Relaxed structures from a DFT study of Ni on S's site in free-standing monolayer 1T-SnS2

They can include metastable forms and reference structures, such as a clean host or a free molecule. Learned potentials proposed many of the starting structures, and made any amorphous part.

A slab (NiS71Sn36, charge +2, net moment 2 μB), relaxed in r2SCAN+rVV10:
108
Lattice="21.931 0 0 -10.9655 18.9928 0 0 0 19" pbc="T T F"
S 0.301 4.381 7.424
S 17.887 4.358 7.674
S 3.906 4.287 7.902
S -1.875 7.365 7.979
S 1.928 7.455 7.966
Sn -1.85 3.559 8.102
S 5.591 7.451 8.118
S 16.334 7.467 8.11
S 7.41 4.223 8.206
S -0.019 10.549 8.166
S -3.695 10.571 8.219
S 3.682 10.582 8.2
S 5.477 1.022 8.28
S 9.144 1.041 8.301
S 12.787 1.031 8.326
S 11.004 4.22 8.285
S 14.611 4.178 8.253
S 9.191 7.425 8.252
S 12.775 7.414 8.258
S 7.352 10.611 8.284
S 10.971 10.622 8.343
S 14.575 10.625 8.305
S -1.864 13.714 8.289
S 1.811 13.706 8.282
S 5.491 13.736 8.338
S -3.699 16.868 8.339
S -0.024 16.863 8.318
S 1.695 1.003 8.4
S 16.447 0.961 8.359
S 20.087 1.184 8.37
S -5.537 13.754 8.359
S 9.154 13.814 8.449
S 3.644 16.854 8.357
S 12.738 13.836 8.46
S -7.401 16.914 8.455
S 7.321 16.911 8.486
S 10.899 17.157 8.75
Sn 2.136 3.227 9.17
Sn 0.067 6.33 9.236
Sn 3.747 6.371 9.448
Sn 18.186 6.357 9.37
Sn 5.608 3.163 9.641
Sn -1.837 9.495 9.604
Sn 1.834 9.491 9.587
Sn 16.423 3.084 9.706
Sn 9.184 3.166 9.745
Sn 10.981 6.342 9.744
Sn 14.596 6.33 9.663
Sn 7.364 6.353 9.66
Sn 5.505 9.512 9.67
Sn 16.422 9.521 9.688
Sn -0.022 12.644 9.718
Sn 3.634 12.638 9.743
Sn 3.657 0.037 9.848
Sn 12.789 3.152 9.773
Sn 9.153 9.518 9.763
Sn 12.789 9.516 9.771
Sn -3.675 12.665 9.761
Sn 7.3 12.662 9.823
Sn 14.596 12.696 9.843
Sn -1.85 15.814 9.787
Sn 1.788 15.795 9.788
Sn -3.647 18.986 9.774
Sn -0.025 18.972 9.786
Sn 3.582 18.95 9.824
Sn 10.958 12.687 9.893
Sn -5.501 15.845 9.858
Sn 5.427 15.777 9.864
Sn 9.1 15.825 10.028
Sn -9.171 15.884 10.021
Sn 7.156 18.894 10.019
Ni 20.406 2.339 10.42
S -1.697 4.703 10.397
Sn 21.87 0.083 10.47
S 1.734 5.109 10.72
S -0.017 8.234 10.927
S 3.626 2.282 11.047
S 5.444 5.297 11.029
S 16.604 5.253 11.002
S -3.592 8.293 11.013
S 3.609 8.342 11.036
S 1.786 11.504 11.15
S 7.323 2.145 11.201
S 10.973 2.113 11.244
S 14.647 2.118 11.245
S 18.322 2.074 11.22
S 9.138 5.291 11.188
S 12.844 5.284 11.2
S 7.288 8.424 11.162
S 10.978 8.435 11.227
S 14.669 8.399 11.171
S -1.826 11.517 11.16
S 5.433 11.541 11.213
S -5.457 11.558 11.232
S -0.031 14.717 11.235
S 9.115 11.584 11.293
S 12.808 11.586 11.303
S -3.653 14.748 11.27
S 3.583 14.699 11.269
S -1.845 17.931 11.255
S 1.767 17.91 11.274
S -5.468 17.994 11.291
S 7.219 14.703 11.364
S -7.286 14.777 11.369
S 5.325 17.871 11.378
S 10.952 14.763 11.45
S -9.007 18 11.547
S 8.904 17.842 11.576

A slab (NiS71Sn36), relaxed in r2SCAN+rVV10:
108
Lattice="21.931 0 0 -10.9655 18.9928 0 0 0 19" pbc="T T F"
S 20.066 0.815 7.713
S 0.19 4.376 7.711
S 18.093 4.327 7.84
S 16.427 1.048 8.163
S 14.622 4.209 8.242
S -1.832 7.409 8.162
S 1.873 7.431 8.16
S 16.46 7.392 8.241
S -0.008 10.578 8.246
S 3.66 10.566 8.238
S 5.474 13.708 8.238
S 7.295 16.822 8.161
S 3.629 16.878 8.247
S 1.826 1.057 8.253
S 9.111 1.059 8.349
S 12.777 1.055 8.296
S 3.562 4.167 8.334
S 7.279 4.205 8.33
S 10.962 4.209 8.315
S 5.502 7.376 8.253
S 9.15 7.373 8.291
S 12.803 7.381 8.281
S 7.323 10.545 8.257
S 10.983 10.549 8.291
S -3.663 10.567 8.295
S 14.63 10.562 8.314
S -5.499 13.74 8.348
S -1.854 13.738 8.317
S 1.809 13.729 8.273
S 9.157 13.707 8.253
S 12.791 13.754 8.33
S -0.03 16.896 8.318
S 10.966 16.991 8.333
S 5.447 1.064 8.364
Sn -1.793 3.148 8.384
S -7.335 16.91 8.364
S -3.687 16.902 8.36
Sn 0.046 6.322 9.525
Sn 7.341 18.959 9.527
Sn 16.523 3.128 9.605
Sn -3.585 6.288 9.604
Sn 3.655 6.315 9.683
Sn 14.651 6.315 9.7
Sn -1.814 9.503 9.714
Sn 1.831 9.5 9.689
Sn 5.483 9.495 9.71
Sn 9.146 9.493 9.739
Sn -0.008 12.671 9.746
Sn 3.654 12.664 9.717
Sn 7.313 12.664 9.71
Sn 1.817 15.831 9.747
Sn 5.482 15.823 9.689
Sn 9.153 15.837 9.683
Sn 3.656 18.979 9.715
Sn 3.578 0.045 9.815
Sn 7.268 0.018 9.832
Sn 10.949 0.005 9.793
Sn -0.095 0.243 9.802
Sn 1.571 3.126 9.804
Sn 5.396 3.176 9.806
Sn 9.113 3.169 9.796
Sn 12.814 3.158 9.755
Sn 7.308 6.324 9.755
Sn 10.978 6.323 9.757
Sn -5.465 9.484 9.754
Sn 12.807 9.491 9.756
Sn -3.667 12.675 9.792
Sn 10.971 12.67 9.755
Sn 14.606 12.683 9.796
Sn -1.851 15.842 9.802
Sn -5.519 15.856 9.832
Sn 12.741 15.899 9.806
Ni -1.04 2.711 10.614
S 18.678 2.109 10.831
S -1.624 4.929 10.829
S 16.598 5.191 11.08
S 1.785 5.363 11.12
S -0.004 8.383 11.101
S 9.044 17.933 11.12
S 5.532 17.971 11.103
S 10.993 2.119 11.246
S 14.74 2.11 11.157
S 5.458 5.308 11.224
S 9.151 5.287 11.238
S 12.856 5.267 11.206
S -3.594 8.339 11.156
S 3.648 8.442 11.152
S 7.307 8.448 11.197
S 10.982 8.433 11.217
S 14.661 8.393 11.206
S -5.476 11.58 11.245
S -1.822 11.589 11.216
S 1.827 11.595 11.181
S 5.483 11.608 11.176
S 9.131 11.607 11.197
S 12.791 11.591 11.237
S 0.003 14.771 11.23
S 3.666 14.779 11.182
S 7.307 14.78 11.153
S 10.926 14.778 11.224
S 1.847 17.943 11.217
S 3.522 2.149 11.268
S 7.272 2.137 11.275
S -7.352 14.794 11.274
S -3.668 14.775 11.272
S -1.836 17.949 11.273
S -9.237 18.036 11.267
S -5.532 17.967 11.289

A slab (NiS71Sn36), relaxed in r2SCAN+rVV10:
108
Lattice="21.931 0 0 -10.9655 18.9928 0 0 0 19" pbc="T T F"
S 1.883 1.021 7.939
S 20.047 1.023 7.946
S -0.003 4.285 7.941
S 5.5 1.057 8.093
S 9.142 1.056 8.124
S 12.79 1.056 8.126
S 16.432 1.057 8.098
S 3.653 4.22 8.074
S 7.308 4.221 8.117
S 10.966 4.221 8.127
S 14.625 4.221 8.12
S 18.282 4.217 8.083
S -1.838 7.4 8.097
S 1.837 7.401 8.095
S 5.482 7.385 8.118
S 9.138 7.387 8.126
S 12.794 7.387 8.127
S 16.45 7.383 8.121
S -3.658 10.554 8.128
S 0 10.558 8.12
S 3.657 10.555 8.127
S 7.31 10.553 8.13
S 10.966 10.553 8.128
S 14.621 10.552 8.13
S -5.482 13.714 8.127
S -1.828 13.717 8.13
S 1.828 13.717 8.13
S 5.482 13.714 8.129
S 9.14 13.721 8.123
S 12.791 13.72 8.122
S -7.304 16.866 8.095
S -3.649 16.879 8.118
S 0 16.882 8.129
S 3.65 16.879 8.121
S 7.303 16.867 8.099
S 10.965 16.889 8.082
Sn 0 0.057 9.421
Sn -1.778 3.136 9.425
Sn 1.781 3.139 9.41
Sn 3.647 0.005 9.524
Sn 18.284 0.005 9.53
Sn 0 6.322 9.526
Sn 7.308 -0.002 9.581
Sn 10.966 0 9.594
Sn 14.623 -0.002 9.584
Sn 5.47 3.159 9.566
Sn 9.134 3.164 9.589
Sn 12.797 3.164 9.591
Sn 16.462 3.159 9.571
Sn -3.643 6.322 9.571
Sn 3.644 6.323 9.567
Sn 7.305 6.328 9.584
Sn 10.966 6.331 9.591
Sn 14.626 6.328 9.588
Sn -5.48 9.494 9.593
Sn -1.825 9.495 9.584
Sn 1.825 9.495 9.583
Sn 5.48 9.494 9.592
Sn 9.137 9.497 9.592
Sn 12.794 9.497 9.593
Sn -7.311 12.667 9.593
Sn -3.655 12.662 9.596
Sn 0 12.662 9.594
Sn 3.655 12.662 9.597
Sn 7.311 12.667 9.594
Sn 10.965 12.669 9.589
Sn -9.14 15.843 9.571
Sn -5.483 15.831 9.582
Sn -1.828 15.828 9.593
Sn 1.828 15.828 9.594
Sn 5.483 15.831 9.586
Sn 9.139 15.844 9.573
Ni 0.01 2.113 10.868
S 3.602 2.101 10.986
S 7.294 2.112 11.045
S 14.636 2.112 11.049
S 18.327 2.1 10.994
S -1.791 5.237 10.993
S 1.793 5.233 10.987
S 5.463 5.264 11.036
S 16.468 5.265 11.04
S -3.648 8.427 11.049
S 0 8.421 11.029
S 3.648 8.426 11.047
S -7.319 14.787 11.049
S 10.966 14.796 11.041
S -5.5 17.949 11.027
S 5.5 17.948 11.031
S -9.154 17.989 10.991
S 9.156 17.989 10.994
S 10.965 2.112 11.058
S 9.132 5.275 11.053
S 12.798 5.275 11.055
S 7.306 8.437 11.055
S 10.965 8.441 11.058
S 14.624 8.437 11.056
S -5.484 11.606 11.061
S -1.827 11.602 11.058
S 1.827 11.602 11.058
S 5.484 11.606 11.061
S 9.14 11.612 11.057
S 12.791 11.612 11.057
S -3.659 14.776 11.057
S -0.001 14.773 11.06
S 3.659 14.775 11.058
S 7.319 14.786 11.051
S -1.832 17.94 11.055
S 1.831 17.94 11.057

A slab (NiS71Sn36), relaxed in r2SCAN+rVV10:
108
Lattice="21.931 0 0 -10.9655 18.9928 0 0 0 19" pbc="T T F"
S 1.922 1.001 7.806
S 3.764 4.27 7.997
S 10.977 16.774 8.007
S 20.036 1.183 8.077
S -0.154 4.22 8.067
S 1.824 7.408 8.126
S 7.29 16.876 8.129
S 5.523 1.079 8.161
S 12.785 1.064 8.248
S 16.445 1.057 8.179
S 7.336 4.227 8.212
S 14.594 4.227 8.233
S 18.241 4.239 8.168
S -1.831 7.389 8.176
S 5.511 7.404 8.182
S 9.153 7.387 8.246
S 16.429 7.406 8.231
S 7.321 10.546 8.222
S 10.972 10.538 8.245
S -3.666 10.555 8.245
S -0.017 10.568 8.207
S 3.657 10.563 8.198
S -1.842 13.724 8.249
S 1.812 13.727 8.226
S 5.475 13.711 8.199
S 9.137 13.687 8.184
S 12.8 13.69 8.208
S -7.311 16.835 8.16
S -3.655 16.884 8.23
S 3.632 16.89 8.208
S 9.143 1.063 8.257
S 10.962 4.221 8.266
S 12.791 7.387 8.265
S 14.619 10.554 8.264
S -5.487 13.71 8.255
S -0.013 16.893 8.25
Sn 1.837 3.231 9.145
Sn 10.918 18.951 9.175
Sn 3.636 0.011 9.499
Sn 18.295 0.023 9.592
Sn 5.474 3.185 9.61
Sn 16.54 3.2 9.618
Sn 18.292 6.234 9.613
Sn -0.008 6.305 9.589
Sn 3.645 6.363 9.583
Sn 1.815 9.496 9.64
Sn 5.477 15.84 9.641
Sn 9.103 15.82 9.587
Sn 12.773 15.821 9.608
Sn 7.309 -0.002 9.695
Sn 10.976 0.007 9.724
Sn 14.642 0.017 9.68
Sn 9.142 3.172 9.721
Sn 12.824 3.174 9.719
Sn 7.314 6.336 9.681
Sn 10.977 6.328 9.73
Sn 14.643 6.318 9.711
Sn -1.831 9.471 9.677
Sn 5.478 9.505 9.671
Sn 9.141 9.495 9.711
Sn 12.802 9.488 9.729
Sn 16.457 9.465 9.717
Sn -3.655 12.65 9.721
Sn -0.006 12.659 9.697
Sn 3.646 12.668 9.674
Sn 7.3 12.661 9.673
Sn 10.963 12.656 9.68
Sn 14.619 12.655 9.718
Sn -5.481 15.83 9.693
Sn -1.827 15.828 9.717
Sn 1.828 15.835 9.699
Sn -1.318 2.876 10.112
Ni 0.897 1.61 10.778
S 1.848 5.187 10.926
S 9.216 17.959 10.938
S 3.393 2.074 10.964
S -9.228 18.17 10.968
S 7.233 2.122 11.145
S 14.702 2.118 11.134
S 18.381 2.068 11.124
S -1.739 5.21 11.122
S 5.427 5.26 11.084
S -3.62 8.367 11.13
S 0.021 8.405 11.097
S 3.644 8.426 11.101
S 1.831 11.593 11.137
S 5.477 11.609 11.142
S -7.357 14.832 11.142
S 3.669 14.777 11.138
S 7.316 14.787 11.104
S 10.954 14.827 11.083
S 5.524 17.938 11.1
S -5.545 17.974 11.088
S 10.968 2.114 11.19
S 9.114 5.28 11.18
S 12.802 5.278 11.194
S 16.476 5.262 11.159
S 7.288 8.438 11.154
S 10.956 8.447 11.191
S 14.625 8.434 11.193
S -5.484 11.603 11.187
S -1.822 11.586 11.164
S 9.131 11.627 11.155
S 12.779 11.626 11.178
S -3.669 14.781 11.176
S 0.003 14.771 11.171
S -1.842 17.945 11.178
S 1.848 17.944 11.167

A slab (NiS71Sn36, net moment 2 μB), relaxed in r2SCAN+rVV10:
108
Lattice="21.931 0 0 -10.9655 18.9928 0 0 0 19" pbc="T T F"
S 1.95 0.819 7.733
S -0.125 4.364 7.706
S 3.829 4.317 7.884
S 5.512 1.031 8.149
S 18.192 4.223 8.139
S -1.872 7.401 8.116
S 1.833 7.384 8.15
S 9.143 1.043 8.228
S 20.056 0.966 8.184
S 7.312 4.212 8.193
S 10.941 4.212 8.243
S 14.582 4.208 8.233
S 5.476 7.397 8.205
S 9.12 7.392 8.234
S 12.757 7.386 8.23
S 16.399 7.388 8.182
S -3.671 10.545 8.188
S 0 10.546 8.198
S 3.654 10.549 8.248
S 14.587 10.554 8.216
S -5.487 13.692 8.203
S -1.822 13.698 8.215
S -7.309 16.807 8.165
S -3.642 16.851 8.196
S 0.01 16.868 8.242
S 12.781 1.042 8.259
S 16.425 1.034 8.264
S 7.299 10.57 8.274
S 10.936 10.568 8.261
S 1.837 13.707 8.254
S 5.484 13.72 8.297
S 12.754 13.732 8.259
S 9.138 13.771 8.321
S 3.658 16.867 8.281
S 7.315 16.878 8.32
Sn 1.803 3.099 8.422
S 10.96 17.041 8.415
Sn 20.029 3.144 9.484
Sn -0.037 6.305 9.516
Sn -7.321 18.933 9.544
Sn 5.463 3.122 9.591
Sn 3.622 6.307 9.604
Sn 18.24 6.328 9.607
Sn -1.841 9.482 9.636
Sn 9.115 3.149 9.698
Sn 16.412 3.149 9.696
Sn 12.766 3.156 9.715
Sn 7.291 6.32 9.665
Sn 10.94 6.326 9.702
Sn 14.591 6.326 9.681
Sn 1.811 9.49 9.678
Sn 5.469 9.491 9.715
Sn 9.12 9.5 9.721
Sn 12.768 9.499 9.699
Sn 16.426 9.493 9.659
Sn -3.664 12.644 9.669
Sn -0.005 12.649 9.69
Sn 3.652 12.659 9.738
Sn 14.606 12.662 9.686
Sn -5.483 15.804 9.662
Sn -1.828 15.808 9.683
Sn 1.828 15.818 9.727
Sn 12.777 15.847 9.729
Sn -3.65 18.96 9.663
Sn -0.004 18.977 9.712
Sn 3.649 18.985 9.738
Sn 18.289 0.01 9.75
Sn 7.312 12.684 9.763
Sn 10.95 12.681 9.75
Sn 5.488 15.835 9.775
Sn 9.165 15.9 9.821
Sn 0.06 0.245 9.956
Ni 1.465 2.878 10.816
S 1.726 5.075 10.946
S 3.499 2.072 10.963
S -1.803 5.29 11.016
S 7.239 2.099 11.122
S 18.264 2.151 11.146
S 5.386 5.207 11.061
S 16.445 5.284 11.122
S -3.662 8.412 11.096
S -0.012 8.366 11.069
S 3.607 8.362 11.131
S 14.609 8.435 11.143
S -5.484 11.584 11.137
S -1.836 11.569 11.131
S -7.289 14.748 11.148
S -3.659 14.752 11.138
S -5.487 17.943 11.084
S 10.925 2.103 11.178
S 14.592 2.123 11.188
S 9.086 5.263 11.156
S 12.767 5.278 11.167
S 7.274 8.4 11.167
S 10.943 8.429 11.174
S 1.807 11.576 11.168
S 5.461 11.578 11.205
S 9.126 11.59 11.213
S 12.793 11.596 11.176
S -0.015 14.751 11.167
S 3.638 14.759 11.213
S 7.309 14.776 11.248
S 10.984 14.774 11.242
S -8.957 17.897 11.188
S -1.839 17.922 11.155
S 1.809 17.931 11.193
S 5.468 17.957 11.219
S 9.103 17.998 11.294

A slab (NiS71Sn36), relaxed in r2SCAN+rVV10:
108
Lattice="21.931 0 0 -10.9655 18.9928 0 0 0 19" pbc="T T F"
S 1.855 0.791 7.704
S -0.2 4.351 7.706
S 3.829 4.305 7.834
S 5.495 1.027 8.155
S 7.3 4.187 8.24
S -1.883 7.406 8.151
S 1.823 7.388 8.157
S 5.462 7.37 8.242
S 16.417 7.35 8.246
S -3.67 10.542 8.225
S 14.595 10.521 8.248
S 0.001 10.555 8.238
S -5.485 13.684 8.225
S 12.76 13.683 8.247
S -7.307 16.8 8.15
S -3.638 16.856 8.236
S 9.147 1.034 8.292
S 20.092 1.032 8.252
S 18.358 4.142 8.33
S 10.961 4.186 8.316
S 14.642 4.18 8.331
S 12.769 7.349 8.29
S 9.118 7.359 8.284
S 3.655 10.545 8.296
S 7.291 10.54 8.319
S 10.935 10.525 8.291
S -1.817 13.707 8.263
S 1.847 13.717 8.317
S 9.128 13.73 8.333
S 0.024 16.874 8.316
S 10.952 16.967 8.33
S 12.812 1.035 8.352
S 16.473 1.04 8.368
Sn 1.785 3.123 8.374
S 5.489 13.718 8.355
S 3.678 16.879 8.366
S 7.323 16.887 8.369
Sn -0.055 6.301 9.519
Sn -7.351 18.936 9.517
Sn 5.399 3.105 9.599
Sn 3.574 6.264 9.602
Sn 7.27 6.291 9.701
Sn 18.267 6.292 9.675
Sn -1.842 9.478 9.677
Sn 1.804 9.481 9.71
Sn 12.775 9.47 9.736
Sn 16.438 9.472 9.699
Sn -3.664 12.64 9.703
Sn -0.002 12.648 9.74
Sn 14.608 12.64 9.7
Sn -5.492 15.8 9.676
Sn -1.827 15.808 9.739
Sn 12.768 15.814 9.676
Sn -3.667 18.956 9.706
Sn 18.343 0.023 9.819
Sn 0.084 0.22 9.798
Sn -1.58 3.103 9.8
Sn 9.107 3.135 9.754
Sn 12.808 3.146 9.8
Sn 16.526 3.153 9.807
Sn 10.943 6.3 9.758
Sn 14.614 6.3 9.752
Sn 5.455 9.46 9.757
Sn 9.114 9.467 9.76
Sn 10.95 12.647 9.755
Sn 3.656 12.652 9.795
Sn 7.315 12.66 9.802
Sn 1.841 15.819 9.804
Sn 5.509 15.833 9.84
Sn 9.18 15.876 9.808
Sn 0.006 18.975 9.793
Sn 3.687 18.988 9.839
Ni 1.034 2.691 10.607
S 3.243 2.086 10.821
S 1.615 4.908 10.824
S 5.322 5.166 11.077
S -1.794 5.34 11.113
S -3.658 8.42 11.142
S -0.009 8.361 11.094
S -7.315 14.757 11.142
S -9.051 17.91 11.112
S -5.542 17.947 11.091
S 7.179 2.085 11.151
S 10.927 2.096 11.247
S 9.064 5.243 11.207
S 12.771 5.265 11.239
S 16.464 5.287 11.22
S 3.581 8.315 11.154
S 7.259 8.368 11.209
S 10.941 8.41 11.218
S 14.616 8.427 11.191
S -5.492 11.585 11.164
S -1.84 11.572 11.171
S 1.809 11.565 11.214
S 5.465 11.556 11.25
S 9.132 11.568 11.241
S 12.793 11.585 11.193
S -0.016 14.747 11.226
S -3.678 14.755 11.17
S 10.998 14.757 11.222
S -1.86 17.919 11.211
S 14.65 2.115 11.278
S 18.401 2.128 11.268
S 3.656 14.751 11.277
S 7.343 14.771 11.28
S 1.824 17.925 11.276
S 5.522 17.944 11.296
S 9.23 18.013 11.268

A slab (NiS71Sn36, charge +1, net moment 1 μB), relaxed in r2SCAN+rVV10:
108
Lattice="21.931 0 0 -10.9655 18.9928 0 0 0 19" pbc="T T F"
S 1.903 1.022 7.737
S 19.803 1.063 7.773
S 10.967 16.652 7.877
S -0.011 4.313 8.044
S 3.782 4.237 8.051
S 7.467 4.287 8.082
S 12.817 13.64 8.118
S -7.285 16.878 8.15
S 16.378 1.085 8.242
S 11.022 4.217 8.244
S -1.837 7.393 8.244
S 1.842 7.448 8.167
S 5.517 7.408 8.187
S 9.185 7.4 8.201
S 12.842 7.366 8.244
S 10.988 10.514 8.184
S 14.662 10.51 8.211
S -3.633 10.554 8.241
S -0.001 10.59 8.233
S 3.675 10.589 8.232
S 7.321 10.555 8.221
S -5.453 13.725 8.21
S 9.121 13.677 8.16
S 7.311 16.88 8.221
S 5.33 1.103 8.325
S 9.092 1.059 8.279
S 12.771 1.056 8.287
S 14.673 4.219 8.299
S 16.503 7.334 8.292
S 1.829 13.746 8.265
S 5.486 13.735 8.253
S -1.826 13.752 8.261
S -3.673 16.929 8.271
S -0.015 16.905 8.288
S 3.644 16.898 8.274
S 18.43 4.132 8.45
Sn 10.8 18.984 8.563
Sn 1.824 3.285 9.184
Sn 5.702 3.302 9.43
Sn 12.805 15.727 9.528
Sn 18.264 0.061 9.599
Sn 0.005 6.352 9.648
Sn 3.652 6.41 9.615
Sn 7.359 6.39 9.645
Sn -7.272 12.623 9.646
Sn 10.969 12.621 9.611
Sn 9.155 15.806 9.58
Sn 9.212 3.173 9.698
Sn 12.83 3.166 9.747
Sn 11.01 6.34 9.698
Sn -5.441 9.471 9.711
Sn -1.81 9.503 9.71
Sn 1.833 9.533 9.676
Sn 5.498 9.533 9.688
Sn 9.162 9.503 9.675
Sn 12.826 9.483 9.683
Sn -3.645 12.663 9.705
Sn 0.003 12.681 9.723
Sn 3.66 12.686 9.724
Sn 7.322 12.673 9.692
Sn -5.492 15.827 9.694
Sn -1.833 15.841 9.747
Sn 1.83 15.839 9.748
Sn 5.483 15.837 9.727
Sn -7.498 18.924 9.659
Sn 7.279 0.002 9.772
Sn 10.962 0.004 9.757
Sn 14.623 0.006 9.753
Sn 16.48 3.167 9.79
Sn -3.599 6.294 9.799
Sn 14.665 6.324 9.758
Sn -1.693 3.044 10.034
Ni 0.325 0.347 10.949
S 9.41 18.164 10.899
S 1.875 5.219 10.965
S 5.456 5.214 11.035
S 10.962 14.768 11.024
S 2.155 1.766 11.069
S 7.233 2.19 11.117
S 9.124 5.288 11.131
S 3.687 8.445 11.137
S 7.319 8.435 11.146
S 0.05 8.452 11.141
S 9.163 11.606 11.131
S 12.796 11.62 11.108
S -7.335 14.739 11.088
S 7.385 14.819 11.143
S -9.141 17.688 11.089
S 10.947 2.124 11.211
S 14.599 2.107 11.227
S 12.793 5.284 11.2
S 10.976 8.449 11.151
S -3.625 8.459 11.199
S 14.635 8.457 11.184
S -5.475 11.605 11.156
S -1.82 11.622 11.18
S 1.845 11.616 11.177
S 5.513 11.626 11.174
S -3.683 14.797 11.181
S -0.004 14.784 11.207
S 3.672 14.777 11.204
S 1.83 17.942 11.222
S 5.553 17.932 11.156
S -5.584 18.004 11.153
S -1.854 17.962 11.223
S 18.154 1.981 11.262
S 16.466 5.276 11.258
S -1.723 5.382 11.263

A slab (NiS71Sn36, charge +1, net moment 1 μB), relaxed in r2SCAN+rVV10:
108
Lattice="21.931 0 0 -10.9655 18.9928 0 0 0 19" pbc="T T F"
S 1.901 1.023 7.739
S 19.803 1.066 7.774
S 10.966 16.654 7.877
S -0.017 4.309 8.049
S 3.778 4.238 8.055
S 7.462 4.288 8.08
S 12.814 13.643 8.114
S -7.287 16.88 8.148
S 16.377 1.087 8.236
S 11.017 4.218 8.237
S -1.838 7.392 8.238
S 1.839 7.445 8.164
S 5.513 7.407 8.184
S 9.18 7.401 8.195
S 12.838 7.367 8.235
S 10.984 10.517 8.177
S 14.658 10.512 8.202
S -3.636 10.555 8.23
S -0.003 10.589 8.223
S 3.672 10.588 8.224
S 7.318 10.556 8.215
S -5.457 13.728 8.202
S 5.484 13.737 8.244
S 9.119 13.68 8.155
S -1.829 13.754 8.249
S 7.31 16.882 8.216
S 5.327 1.105 8.326
S 9.088 1.061 8.273
S 12.768 1.058 8.278
S 14.67 4.22 8.29
S 16.5 7.335 8.283
S 1.828 13.748 8.253
S -3.677 16.931 8.264
S -0.018 16.907 8.277
S 3.643 16.9 8.264
S 18.427 4.134 8.446
Sn 10.8 18.985 8.564
Sn 1.821 3.284 9.188
Sn 5.699 3.303 9.433
Sn 12.803 15.727 9.527
Sn 18.262 0.063 9.595
Sn 0.001 6.353 9.647
Sn 3.648 6.41 9.616
Sn 7.356 6.391 9.642
Sn -7.274 12.624 9.638
Sn 10.966 12.622 9.606
Sn 9.152 15.808 9.577
Sn 10.96 0.006 9.747
Sn 14.62 0.008 9.744
Sn 9.208 3.174 9.693
Sn 12.827 3.167 9.737
Sn 11.007 6.342 9.689
Sn 14.661 6.326 9.75
Sn -5.445 9.474 9.701
Sn -1.813 9.505 9.701
Sn 1.83 9.534 9.668
Sn 5.494 9.533 9.682
Sn 9.158 9.505 9.669
Sn 12.822 9.484 9.674
Sn -3.647 12.665 9.693
Sn 0.001 12.682 9.71
Sn 3.657 12.687 9.714
Sn 7.319 12.674 9.686
Sn -5.494 15.828 9.69
Sn -1.835 15.842 9.736
Sn 1.827 15.841 9.736
Sn 5.48 15.838 9.719
Sn -7.499 18.923 9.661
Sn 7.277 0.002 9.769
Sn 16.477 3.169 9.784
Sn -3.603 6.297 9.792
Sn -1.696 3.05 10.035
S 9.409 18.165 10.898
Ni 0.325 0.349 10.952
S 1.871 5.222 10.967
S 5.455 5.216 11.037
S 10.959 14.768 11.021
S 2.153 1.766 11.073
S 7.232 2.19 11.116
S 9.123 5.289 11.126
S 3.683 8.448 11.133
S 7.316 8.438 11.141
S 0.046 8.457 11.135
S 10.974 8.451 11.143
S -5.477 11.607 11.146
S 9.159 11.608 11.125
S 12.793 11.62 11.101
S -7.336 14.738 11.083
S 7.381 14.82 11.137
S -9.142 17.687 11.089
S 5.55 17.933 11.149
S 10.945 2.124 11.203
S 14.595 2.108 11.219
S 12.79 5.286 11.192
S -3.629 8.463 11.19
S 14.631 8.459 11.174
S -1.822 11.624 11.169
S 1.842 11.618 11.166
S 5.509 11.628 11.167
S -3.684 14.796 11.172
S -0.005 14.785 11.194
S 3.668 14.779 11.194
S 1.828 17.942 11.211
S -5.584 18.003 11.151
S -1.854 17.961 11.216
S 18.149 1.982 11.258
S 16.461 5.279 11.251
S -1.73 5.389 11.261
